First-principles data

Compound & Theory & Remark & Change in surface stress (Δf) [N/m] \\
\hline
3C-SiC(111) C face with a mixed CN/As (2:1) termination at a strain of −2.3% & DFT (PBEsol) & counted from the hydrogen-terminated face & -6.07 \\
(111)-oriented germanium strained by +0.5% and fully capped with CH$_3$ and NH$_2$ groups in a 2:1 ratio & VASP (PBE) & counted from the hydrogen-terminated face & -0.253 \\
H/N co-terminated diamond (111) (66.7% H, 33.3% N, ε = −0.5%) & DFT (PBEsol) & counted from the hydrogen-terminated face & 5.54 \\
As/P-terminated Ge(111) (As:P = 2:1, ε = +0.7%) & DFT (PBEsol) & counted from the hydrogen-terminated face & 2.94 \\
(111)-oriented germanium strained by −1% and fully capped with CH$_3$ and OH groups in a 2:1 ratio & DFT (PBEsol) & counted from the hydrogen-terminated face & -0.0443 \\
Si(111) functionalized with 1/3 ML each of CH$_3$, Cl and SiH$_3$ under −2% strain & our DFT code (LDA) & counted from the hydrogen-terminated face & -0.190 \\
⅔ CH3 + ⅓ Br on Si(111) & DFT (PBEsol) & counted from the hydrogen-terminated face & -0.168 \\
silicon (111) surface strained by +1% with iodine on two thirds of its sites and OH on the rest & DFT (PBEsol) & counted from the hydrogen-terminated face & -0.544 \\
SH-terminated Si(111) & VASP (PBE) & counted from the hydrogen-terminated face & -0.289 \\
CN/Si(111) under −2.3% strain & DFT (PBEsol) & counted from the hydrogen-terminated face & -0.375 \\
C-polar (111) surface of zinc-blende SiC at −3% applied strain with CN grafted on two-thirds of the sites and CH$_3$ on the rest & our DFT code (LDA) & counted from the hydrogen-terminated face & -3.33 \\
F/H-terminated Si(111) (F:H = 2:1, ε = +1%) & DFT (PBEsol) & counted from the hydrogen-terminated face & -0.186 \\
Si-face 3C-SiC(111) terminated with 2/3 Cl and 1/3 F under +2.5% strain & our DFT code (LDA) & counted from the hydrogen-terminated face & -1.12 \\
⅓ CN + ⅓ H + ⅓ SiH3 on the C face of 3C-SiC(111) at +0.8% strain & DFT (PBEsol) & counted from the hydrogen-terminated face & -0.845 \\
⅔ CN + ⅓ Sb on the Si face of 3C-SiC(111) & our DFT code (LDA) & counted from the hydrogen-terminated face & -5.10 \\
3C-SiC(111) with CN and CH$_3$ coadsorbed on its silicon face at coverages of 2/3 and 1/3, respectively & VASP (PBE) & counted from the hydrogen-terminated face & -4.27 \\
Si-polar (111) surface of zinc-blende SiC at +3% applied strain with NC grafted on two-thirds of the sites and CF$_3$ on the rest & VASP (PBE) & counted from the hydrogen-terminated face & -8.60 \\
3C-SiC(111) C face with a mixed NC/P (2:1) termination at a strain of +2.5% & DFT (PBEsol) & counted from the hydrogen-terminated face & -5.19 \\
silicon (111) surface strained by −1% with hydrogen on two thirds of its sites and SiH$_3$ on the rest & DFT (PBEsol) & counted from the hydrogen-terminated face & 0.0615 \\
Br adsorbed on the Si-terminated 3C-SiC(111) surface strained by −2.5% & DFT (PBEsol) & counted from the hydrogen-terminated face & -11.4 \\